Computed values

r2SCAN with half a core hole predicts that an O atom (of a hydroxyl; neighbours Ga at 1.88 Å (which has 4 O), Ga at 1.95 Å (5 O); H at 1.011 Å; 1.01 Å from the defect) at interstitial H (charge +1; as a hydroxyl; nearest metals Ga at 2.3 Å, Ga at 2.5 Å, Ga at 2.5 Å, Ga at 2.9 Å and Zn at 3.0 Å) in amorphous phase of In-Ga-Zn-O with 2:3:1 cation stoichiometry (1 eV broadening, energy scale calibrated to ZnO's measured peak) (remark: not checked against measurements; a learned potential made the glass; includes a lasting rearrangement of the glass) has a peak cross-section of the O K-edge absorption (1st of 3 peaks) of 0.61 Mb, a peak cross-section of the O K-edge absorption (2nd of 3 peaks) of 1.06 Mb and a peak cross-section of the O K-edge absorption (3rd of 3 peaks) of 1.56 Mb.

r2SCAN with a full core hole gives an O atom (neighbours Zn at 1.89 Å (which has 4 O), Zn at 1.91 Å (4 O), In at 2.03 Å (6 O)) in amorphous phase of In-Ga-Zn-O with 1:1:2 cation stoichiometry (defect-free, quenched sample 5, 1 eV broadening, energy scale calibrated to ZnO's measured peak) (remark: not checked against measurements; a learned potential made the glass) a peak cross-section of the O K-edge absorption (1st of 5 peaks) of 1.04 Mb, a peak cross-section of the O K-edge absorption (2nd of 5 peaks) of 0.71 Mb, a peak cross-section of the O K-edge absorption (3rd of 5 peaks) of 0.72 Mb, a peak cross-section of the O K-edge absorption (4th of 5 peaks) of 0.52 Mb and a peak cross-section of the O K-edge absorption (5th of 5 peaks) of 0.45 Mb.

r2SCAN with a full core hole gives an O atom (neighbours In at 2.04 Å (which has 5 O), In at 2.05 Å (6 O), In at 2.16 Å (5 O)) in amorphous ternary oxide containing indium and gallium in a mole ratio of 1 to 1 (defect-free, quenched sample 6, 1 eV broadening, energy scale calibrated to ZnO's measured peak) (remark: not checked against measurements; a learned potential made the glass) a peak cross-section of the O K-edge absorption (1st of 5 peaks) of 1.14 Mb, a peak cross-section of the O K-edge absorption (2nd of 5 peaks) of 0.70 Mb, a peak cross-section of the O K-edge absorption (3rd of 5 peaks) of 0.52 Mb, a peak cross-section of the O K-edge absorption (4th of 5 peaks) of 0.59 Mb and a peak cross-section of the O K-edge absorption (5th of 5 peaks) of 0.49 Mb.

LAK with a full core hole on r2SCAN geometries gives an O atom (neighbours Ga at 1.82 Å (which has 4 O), Zn at 1.94 Å (4 O), Zn at 1.96 Å (4 O)) in amorphous InGaZnO4 of low density (5.24 g/cm³) (defect-free, quenched sample 7, 1 eV broadening, energy scale calibrated to ZnO's measured peak) (remark: not checked against measurements; a learned potential made the glass) a peak cross-section of the O K-edge absorption (1st of 3 peaks) of 0.89 Mb, a peak cross-section of the O K-edge absorption (2nd of 3 peaks) of 0.92 Mb and a peak cross-section of the O K-edge absorption (3rd of 3 peaks) of 0.37 Mb.

LAK with a full core hole on r2SCAN geometries predicts that an O atom (of a hydroxyl; neighbours Ga at 2.05 Å (which has 5 O), In at 2.20 Å (6 O), In at 2.47 Å (5 O); H at 1.000 Å; 1.0 Å from the defect) at interstitial H (charge +1; as a hydroxyl; nearest metals Ga at 2.4 Å, In at 2.6 Å, In at 2.7 Å, In at 2.9 Å and In at 3.1 Å) in amorphous In-Ga oxide (In:Ga = 3:1) (1 eV broadening, energy scale calibrated to ZnO's measured peak) (remark: not checked against measurements; a learned potential made the glass) has a peak cross-section of the O K-edge absorption (1st of 3 peaks) of 0.89 Mb, a peak cross-section of the O K-edge absorption (2nd of 3 peaks) of 1.38 Mb and a peak cross-section of the O K-edge absorption (3rd of 3 peaks) of 0.40 Mb.

r2SCAN with half a core hole gives an O atom (neighbours Ga at 1.83 Å (which has 4 O), Ga at 1.92 Å (5 O), Ga at 1.94 Å (5 O)) in amorphous phase of In-Ga-Zn-O with 1:4:1 cation stoichiometry (defect-free, quenched sample 3, 1 eV broadening, energy scale calibrated to ZnO's measured peak) (remark: not checked against measurements; a learned potential made the glass) a peak cross-section of the O K-edge absorption (1st of 4 peaks) of 1.26 Mb, a peak cross-section of the O K-edge absorption (2nd of 4 peaks) of 0.99 Mb, a peak cross-section of the O K-edge absorption (3rd of 4 peaks) of 0.70 Mb and a peak cross-section of the O K-edge absorption (4th of 4 peaks) of 0.66 Mb.

r2SCAN with a full core hole predicts that an O atom (neighbours Zn at 1.88 Å (which has 4 O), Zn at 1.91 Å (3 O), Zn at 1.93 Å (4 O)) in amorphous ternary oxide containing gallium and zinc in a mole ratio of 1 to 2 (defect-free, quenched sample 4, 1 eV broadening, energy scale calibrated to ZnO's measured peak) (remark: not checked against measurements; a learned potential made the glass) has a peak cross-section of the O K-edge absorption (1st of 3 peaks) of 1.10 Mb, a peak cross-section of the O K-edge absorption (2nd of 3 peaks) of 0.43 Mb and a peak cross-section of the O K-edge absorption (3rd of 3 peaks) of 0.46 Mb.

LAK with a full core hole on r2SCAN geometries gives an O atom (of a hydroxyl; neighbours Zn at 2.00 Å (which has 4 O), In at 2.18 Å (6 O), In at 2.26 Å (6 O); H at 1.011 Å; 1.01 Å from the defect) at interstitial H (charge +1; as a hydroxyl; nearest metals Zn at 2.3 Å, In at 2.6 Å, In at 2.7 Å, In at 2.8 Å and In at 2.8 Å) in amorphous ternary oxide containing indium and zinc in a mole ratio of 2 to 1 (1 eV broadening, energy scale calibrated to ZnO's measured peak) (remark: not checked against measurements; a learned potential made the glass) a peak cross-section of the O K-edge absorption (1st of 2 peaks) of 0.86 Mb and a peak cross-section of the O K-edge absorption (2nd of 2 peaks) of 1.24 Mb.

LAK with a full core hole on r2SCAN geometries predicts that an O atom (neighbours Ga at 1.94 Å (which has 5 O), Ga at 2.03 Å (6 O), In at 2.16 Å (5 O), In at 2.36 Å (6 O)) in amorphous ternary oxide containing indium and gallium in a mole ratio of 1 to 2 (defect-free, quenched sample 7, 1 eV broadening, energy scale calibrated to ZnO's measured peak) (remark: not checked against measurements; a learned potential made the glass) has a peak cross-section of the O K-edge absorption (1st of 4 peaks) of 1.08 Mb, a peak cross-section of the O K-edge absorption (2nd of 4 peaks) of 0.69 Mb, a peak cross-section of the O K-edge absorption (3rd of 4 peaks) of 0.61 Mb and a peak cross-section of the O K-edge absorption (4th of 4 peaks) of 0.30 Mb.

r2SCAN with a full core hole gives an O atom (neighbours Ga at 1.84 Å (which has 4 O), In at 2.13 Å (5 O), In at 2.15 Å (5 O); 2.36 Å from the defect) at an O vacancy (charge 0; the missing O was bonded to 1 In, 1 Ga and 2 Zn; nearest metals Zn at 1.6 Å, Zn at 1.6 Å, In at 2.0 Å, Ga at 2.3 Å and Zn at 3.3 Å) in amorphous In-Ga-Zn oxide (In:Ga:Zn = 2:1:3) (1 eV broadening, energy scale calibrated to ZnO's measured peak) (remark: not checked against measurements; a learned potential made the glass) a peak cross-section of the O K-edge absorption (1st of 2 peaks) of 0.75 Mb and a peak cross-section of the O K-edge absorption (2nd of 2 peaks) of 0.97 Mb.

r2SCAN with half a core hole predicts that an O atom (neighbours Ga at 1.89 Å (which has 5 O), In at 2.27 Å (5 O), In at 2.28 Å (6 O), In at 2.34 Å (7 O)) in amorphous phase of In-Ga-Zn-O with 4:1:1 cation stoichiometry (defect-free, quenched sample 6, 1 eV broadening, energy scale calibrated to ZnO's measured peak) (remark: not checked against measurements; a learned potential made the glass) has a peak cross-section of the O K-edge absorption (1st of 2 peaks) of 1.07 Mb and a peak cross-section of the O K-edge absorption (2nd of 2 peaks) of 0.99 Mb.

r2SCAN with half a core hole gives an O atom (neighbours Ga at 1.87 Å (which has 5 O), In at 2.07 Å (6 O), In at 2.07 Å (5 O)) in amorphous ternary oxide containing indium and gallium in a mole ratio of 2 to 1 (defect-free, quenched sample 8, 1 eV broadening, energy scale calibrated to ZnO's measured peak) (remark: not checked against measurements; a learned potential made the glass) a peak cross-section of the O K-edge absorption (1st of 3 peaks) of 1.07 Mb, a peak cross-section of the O K-edge absorption (2nd of 3 peaks) of 0.70 Mb and a peak cross-section of the O K-edge absorption (3rd of 3 peaks) of 0.53 Mb.

r2SCAN with a full core hole gives an O atom (of a hydroxyl; neighbours In at 2.14 Å (which has 5 O), In at 2.28 Å (5 O), In at 2.34 Å (6 O); H at 1.027 Å; 1.03 Å from the defect) at interstitial H (charge +1; as a hydroxyl; nearest metals In at 2.6 Å, In at 2.7 Å, In at 2.7 Å, In at 2.9 Å and In at 2.9 Å) in a-In₂O₃ (1 eV broadening, energy scale calibrated to ZnO's measured peak) (remark: not checked against measurements; a learned potential made the glass) a peak cross-section of the O K-edge absorption (1st of 2 peaks) of 0.76 Mb and a peak cross-section of the O K-edge absorption (2nd of 2 peaks) of 1.50 Mb.

LAK with a full core hole on r2SCAN geometries gives an O atom (of a hydroxyl; neighbours Zn at 1.99 Å (which has 4 O), Zn at 2.13 Å (4 O), In at 2.29 Å (6 O); H at 0.989 Å; 0.99 Å from the defect) at interstitial H (charge +1; as a hydroxyl; nearest metals Zn at 2.5 Å, Zn at 2.5 Å, In at 2.7 Å, In at 2.9 Å and Zn at 3.1 Å) in amorphous ternary oxide containing indium and zinc in a mole ratio of 1 to 2 (1 eV broadening, energy scale calibrated to ZnO's measured peak) (remark: not checked against measurements; a learned potential made the glass; includes a lasting rearrangement of the glass) a peak cross-section of the O K-edge absorption (1st of 2 peaks) of 1.58 Mb and a peak cross-section of the O K-edge absorption (2nd of 2 peaks) of 0.44 Mb.

LAK with a full core hole on r2SCAN geometries gives the mean spectrum of 56 random O atoms in amorphous ternary oxide containing indium and zinc in a mole ratio of 5 to 1 (defect-free, 1 eV broadening, energy scale calibrated to ZnO's measured peak) (remark: not checked against measurements; a learned potential made the glass) a peak cross-section of the O K-edge absorption (1st of 2 peaks) of 0.94 Mb and a peak cross-section of the O K-edge absorption (2nd of 2 peaks) of 0.65 Mb.

r2SCAN with a full core hole predicts that the mean spectrum of 8 random O atoms in amorphous ternary oxide containing gallium and zinc in a mole ratio of 1 to 1 (defect-free, quenched sample 2, 1 eV broadening, energy scale calibrated to ZnO's measured peak) (remark: not checked against measurements; a learned potential made the glass) has a peak cross-section of the O K-edge absorption (1st of 2 peaks) of 0.99 Mb and a peak cross-section of the O K-edge absorption (2nd of 2 peaks) of 0.89 Mb.

LAK with a full core hole on r2SCAN geometries gives an O atom (neighbours Ga at 1.89 Å (which has 6 O), Ga at 1.89 Å (4 O), Ga at 1.94 Å (4 O)) in amorphous ternary oxide containing gallium and zinc in a mole ratio of 5 to 1 (defect-free, quenched sample 6, 1 eV broadening, energy scale calibrated to ZnO's measured peak) (remark: not checked against measurements; a learned potential made the glass) a peak cross-section of the O K-edge absorption (1st of 3 peaks) of 0.99 Mb, a peak cross-section of the O K-edge absorption (2nd of 3 peaks) of 0.68 Mb and a peak cross-section of the O K-edge absorption (3rd of 3 peaks) of 0.45 Mb.

LAK with a full core hole on r2SCAN geometries gives an O atom (neighbours Ga at 1.85 Å (which has 4 O), In at 2.21 Å (5 O), In at 2.28 Å (6 O), In at 2.32 Å (6 O)) in amorphous phase of In-Ga-Zn-O with 3:2:1 cation stoichiometry (defect-free, quenched sample 2, 1 eV broadening, energy scale calibrated to ZnO's measured peak) (remark: not checked against measurements; a learned potential made the glass) a peak cross-section of the O K-edge absorption (1st of 3 peaks) of 1.09 Mb, a peak cross-section of the O K-edge absorption (2nd of 3 peaks) of 1.12 Mb and a peak cross-section of the O K-edge absorption (3rd of 3 peaks) of 0.67 Mb.

r2SCAN with half a core hole gives an O atom (neighbours Ga at 1.88 Å (which has 4 O), Zn at 1.94 Å (4 O), Zn at 2.00 Å (4 O), Zn at 2.01 Å (4 O)) in amorphous ternary oxide containing gallium and zinc in a mole ratio of 1 to 5 (defect-free, quenched sample 7, 1 eV broadening, energy scale calibrated to ZnO's measured peak) (remark: not checked against measurements; a learned potential made the glass) a peak cross-section of the O K-edge absorption (the only peak) of 1.53 Mb.

r2SCAN with half a core hole gives an O atom (neighbours Zn at 2.00 Å (which has 4 O), Zn at 2.11 Å (4 O), In at 2.15 Å (6 O), In at 2.21 Å (5 O)) in amorphous ternary oxide containing indium and zinc in a mole ratio of 1 to 5 (defect-free, quenched sample 5, 1 eV broadening, energy scale calibrated to ZnO's measured peak) (remark: not checked against measurements; a learned potential made the glass) a peak cross-section of the O K-edge absorption (1st of 3 peaks) of 0.77 Mb, a peak cross-section of the O K-edge absorption (2nd of 3 peaks) of 0.75 Mb and a peak cross-section of the O K-edge absorption (3rd of 3 peaks) of 1.32 Mb.

r2SCAN with half a core hole gives an O atom (neighbours Ga at 1.84 Å (which has 4 O), Ga at 1.90 Å (5 O), In at 2.15 Å (5 O)) in amorphous ternary oxide containing indium and gallium in a mole ratio of 1 to 5 (defect-free, quenched sample 8, 1 eV broadening, energy scale calibrated to ZnO's measured peak) (remark: not checked against measurements; a learned potential made the glass) a peak cross-section of the O K-edge absorption (1st of 4 peaks) of 1.07 Mb, a peak cross-section of the O K-edge absorption (2nd of 4 peaks) of 0.77 Mb, a peak cross-section of the O K-edge absorption (3rd of 4 peaks) of 0.96 Mb and a peak cross-section of the O K-edge absorption (4th of 4 peaks) of 0.66 Mb.

r2SCAN with half a core hole predicts that an O atom (neighbours Zn at 2.00 Å (which has 4 O), Zn at 2.06 Å (4 O), In at 2.24 Å (6 O), In at 2.29 Å (6 O)) in amorphous ternary oxide containing indium and zinc in a mole ratio of 1 to 1 (defect-free, quenched sample 6, 1 eV broadening, energy scale calibrated to ZnO's measured peak) (remark: not checked against measurements; a learned potential made the glass) has a peak cross-section of the O K-edge absorption (1st of 3 peaks) of 1.39 Mb, a peak cross-section of the O K-edge absorption (2nd of 3 peaks) of 0.86 Mb and a peak cross-section of the O K-edge absorption (3rd of 3 peaks) of 0.57 Mb.

LAK with a full core hole on r2SCAN geometries predicts that an O atom (of a hydroxyl; neighbours Ga at 1.97 Å (which has 5 O), Ga at 1.99 Å (5 O), Zn at 2.37 Å (5 O); H at 0.990 Å; 0.99 Å from the defect) at interstitial H (charge +1; as a hydroxyl; nearest metals Ga at 2.3 Å, Ga at 2.5 Å, Ga at 2.5 Å, In at 2.6 Å and Zn at 3.0 Å) in amorphous phase of In-Ga-Zn-O with 2:2:1 cation stoichiometry (1 eV broadening, energy scale calibrated to ZnO's measured peak) (remark: not checked against measurements; a learned potential made the glass) has a peak cross-section of the O K-edge absorption (1st of 2 peaks) of 1.27 Mb and a peak cross-section of the O K-edge absorption (2nd of 2 peaks) of 0.42 Mb.

LAK with a full core hole on r2SCAN geometries gives an O atom (of a hydroxyl; neighbours In at 2.25 Å (which has 5 O), In at 2.27 Å (5 O), In at 2.51 Å (7 O); H at 0.979 Å; 0.98 Å from the defect) at interstitial H (charge +1; as a hydroxyl; nearest metals Zn at 2.5 Å, In at 2.5 Å, In at 2.8 Å, In at 2.9 Å and Ga at 2.9 Å) in amorphous In-Ga-Zn oxide (In:Ga:Zn = 3:1:2) (1 eV broadening, energy scale calibrated to ZnO's measured peak) (remark: not checked against measurements; a learned potential made the glass) a peak cross-section of the O K-edge absorption (1st of 2 peaks) of 1.12 Mb and a peak cross-section of the O K-edge absorption (2nd of 2 peaks) of 1.00 Mb.

r2SCAN with a full core hole predicts that an O atom (neighbours Ga at 1.82 Å (which has 4 O), Ga at 1.89 Å (5 O), Ga at 2.00 Å (5 O)) in amorphous Ga-Zn oxide (Ga:Zn = 2:1) (defect-free, quenched sample 4, 1 eV broadening, energy scale calibrated to ZnO's measured peak) (remark: not checked against measurements; a learned potential made the glass) has a peak cross-section of the O K-edge absorption (1st of 3 peaks) of 1.18 Mb, a peak cross-section of the O K-edge absorption (2nd of 3 peaks) of 0.70 Mb and a peak cross-section of the O K-edge absorption (3rd of 3 peaks) of 0.40 Mb.

LAK with a full core hole on r2SCAN geometries predicts that an O atom (neighbours Ga at 1.95 Å (which has 5 O), Zn at 2.01 Å (4 O), In at 2.14 Å (6 O), Zn at 2.17 Å (6 O)) in amorphous phase of In-Ga-Zn-O with 2:1:1 cation stoichiometry (defect-free, quenched sample 8, 1 eV broadening, energy scale calibrated to ZnO's measured peak) (remark: not checked against measurements; a learned potential made the glass) has a peak cross-section of the O K-edge absorption (1st of 3 peaks) of 1.20 Mb, a peak cross-section of the O K-edge absorption (2nd of 3 peaks) of 0.69 Mb and a peak cross-section of the O K-edge absorption (3rd of 3 peaks) of 0.29 Mb.